Calculated properties

With MACE-MPA-0 (machine-learned potential), we obtain for Rb2CdGeS4 (space group I-4) a formation energy per atom of -0.8 eV atom⁻¹.

With r2SCAN meta-GGA, we obtain for ZrV$_3$C$_4$ (space group Pmm2, no. 25) a formation energy per atom of -0.1 eV atom⁻¹.

Calculations on LiK$_2$BiBr$_6$ (space group R3, no. 146) with WC yield a formation energy per atom of -1.5 eV atom⁻¹.

With MS1, we obtain for MgZnSn (space group P6$_3$mc, no. 186) (remark: doubtful: it includes the strain energy of another functional's geometry) a formation energy per atom of -0.1 eV atom⁻¹.

Calculations on Ti$_2$Zn$_2$C (space group R$\bar{3}$m, no. 166) with HSE06 hybrid DFT (remark: doubtful: it includes the strain energy of another functional's geometry) yield a formation energy per atom of -0.5 eV atom⁻¹.

Calculations on Na$_2$BaO$_2$ (space group P$\bar{3}$m1, no. 164) with vdW-DF-cx yield a formation energy per atom of -2.0 eV atom⁻¹.

With r²SCAN+rVV10, we obtain for Sc$_3$CoAl$_3$Sn$_2$ (space group P$\bar{6}$2m, no. 189) a formation energy per atom of -0.6 eV atom⁻¹.

Calculations on Li2InBiCl6 (space group R-3) with r2SCAN meta-GGA yield a formation energy per atom of -1.5 eV atom⁻¹.

With RPA@r²SCAN, we obtain for NbMo$_4$Si (space group Amm2, no. 38) a formation energy per atom of -0.1 eV atom⁻¹.

With SevenNet-l3i5 (machine-learned potential), we obtain for Na$_2$LaBiS$_4$ (space group P2/m, no. 10) a formation energy per atom of -1.3 eV atom⁻¹.

With DFT (PBEsol), we obtain for Ti$_3$Co$_2$Cu (space group P$\bar{3}$m1, no. 164) a formation energy per atom of -0.3 eV atom⁻¹.

Calculations on CrCdInF$_6$ (space group P312, no. 149) with LAK (remark: doubtful: it includes the strain energy of another functional's geometry) yield a formation energy per atom of -2.8 eV atom⁻¹.

With HSE06 hybrid DFT, we obtain for PdCuIn2 (space group P4/mmm) (remark: doubtful: it includes the strain energy of another functional's geometry) a formation energy per atom of -0.4 eV atom⁻¹.

With r2SCAN meta-GGA, we obtain for RbKTe$_5$ (space group Cm, no. 8) a formation energy per atom of -0.6 eV atom⁻¹.

Calculations on Cu$_2$CdSnSeTe$_3$ (space group Cm, no. 8) with r²SCAN+SOC yield a formation energy per atom of -0.3 eV atom⁻¹.

Calculations on Cd$_2$HgZnTe$_4$ (space group Pm, no. 6) with DFT (PBEsol) yield a formation energy per atom of -0.3 eV atom⁻¹.

Calculations on In$_6$PAs$_4$Sb (space group P3m1, no. 156) with r2SCAN meta-GGA yield a formation energy per atom of -0.3 eV atom⁻¹.

Calculations on HfTiCu4In2 (space group P4/mmm) with DFT (PBEsol) yield a formation energy per atom of -0.2 eV atom⁻¹.

With DFT-LDA, we obtain for TiVBr$_6$ (space group P$\bar{3}$1m, no. 162) (remark: doubtful: it includes the strain energy of another functional's geometry) a formation energy per atom of -1.4 eV atom⁻¹.

With MS-PBEl, we obtain for PtPdAgGa (space group P4mm, no. 99) a formation energy per atom of -0.4 eV atom⁻¹.

With PET-MAD-S 1.6 (machine-learned potential), we obtain for Hf$_3$ZrRh$_2$ (space group P4/mmm, no. 123) a formation energy per atom of -0.6 eV atom⁻¹.

With DFT-LDA, we obtain for Zn2SiO4 (space group I-42d) (remark: doubtful: it includes the strain energy of another functional's geometry) a formation energy per atom of -2.3 eV atom⁻¹. Experimentally, Zn2SiO4 (R-3) has a formation enthalpy of -1636.7 kJ/mol (298 K).

Calculations on BeZn2Se2Te (space group P3m1) with DFT-LDA (remark: doubtful: it includes the strain energy of another functional's geometry) yield a formation energy per atom of -0.6 eV atom⁻¹.

Calculations on LuCuSSe (space group P3m1, no. 156) with rSCAN (remark: doubtful: it includes the strain energy of another functional's geometry) yield a formation energy per atom of -1.5 eV atom⁻¹.

Calculations on Ni$_2$AuAg$_3$ (space group P4/mmm, no. 123) with optB88-vdW yield a formation energy per atom of 0.2 eV atom⁻¹.

With HSE06 hybrid DFT, we obtain for Al4NPAs2 (space group P-42m) a formation energy per atom of -0.6 eV atom⁻¹.

Calculations on Hf$_2$MnFeRu$_4$ (space group I4/mmm, no. 139) with r2SCAN meta-GGA yield a formation energy per atom of -0.4 eV atom⁻¹.

Calculations on Ba2SrS3 (space group Immm) with r2SCAN meta-GGA yield a formation energy per atom of -2.4 eV atom⁻¹.

With HSE06+D3(BJ), we obtain for YHCl2 (space group P63/mmc) a formation energy per atom of -2.1 eV atom⁻¹.

Calculations on CdTi$_2$O$_5$ (space group Cmcm, no. 63) with HSE06 hybrid DFT yield a formation energy per atom of -2.6 eV atom⁻¹.

Calculations on triclinic Na2AgTlBr3Cl3 (space group P1) with r2SCAN meta-GGA yield a formation energy per atom of -1.2 eV atom⁻¹.

Calculations on TiIrBi (space group F$\bar{4}$3m, no. 216) with RPA@r²SCAN yield a formation energy per atom of -0.5 eV atom⁻¹.